Simulation summary

Within HSE06 hybrid DFT, K2MgGeSe4 (I-42m) is found to have a calculated least direct gap of 2.97 eV and a calculated band gap with spin-orbit coupling of 2.81 eV.
Within HSE06 hybrid DFT, Mn₃LaRa₄O₁₂ (R-3m) is found to have a calculated least direct gap of 0.39 eV.